cleavage of the Si–C bond in Si(CH3)2(OH)-CH3, a molecular model of low-k organosilicate glass, by the F⁻ ion in water, 3 further explicit waters, etchant at 1 mol/L, direct path with no adduct | r²SCAN-D4/SMD//B3LYP-D4 (remark: this method missed its lab check) | Gibbs energy of the reactant complex relative to the separated reactants (25 °C) 21.2 kJ/mol | Gibbs energy of the transition state relative to the separated reactants (Si-F forms, Si-C breaks and H transfer, 25 °C) 162.7 kJ/mol | Gibbs energy of the product complex relative to the separated reactants (25 °C) -66.2 kJ/mol
amorphous In-Zn oxide (In:Zn = 1:2), Zn atom (neighbours O at 1.93, 1.97 and 1.99 Å; H at 1.60 Å; nearest metal In at 2.82 Å; 1.6 Å from the defect) at interstitial H (charge -1; as H on metal; nearest metals Zn at 1.6 Å, In at 2.0 Å, Zn at 2.3 Å, Zn at 2.8 Å and In at 3.3 Å) | LAK on r²SCAN geometries (remark: such values missed their lab check; a learned potential made the glass; usually not the lowest form at this charge) | quadrupole coupling C_Q of ⁶⁷Zn 16.4 MHz | field-gradient asymmetry η 0.84
hexagonal Co (space group #194), free-standing wire, 0.61 nm across and running along [2-1-10],, 7 atoms per repeat | PBEsol (remark: a lower magnetic state may have been missed) | largest atomic magnetic moment 1.85 μB | lowest atomic magnetic moment (negative if opposed to the largest) 1.64 μB | net sum of the atomic magnetic moments (per 7-atom cell) 12.33 μB
bare bixbyite Y2O3(111), reaction Y(hfac)3* + 3 H* (on O) → Y vacancy holding 3 H + Y(hfac)3(g) at a top Y atom (originally bonded to 5 O), 1.94 nm² cell | ωB97M-V//r²SCAN+rVV10 (remark: not checked against measurements; a state may be metastable) | desorption energy of the etch product 6.80 eV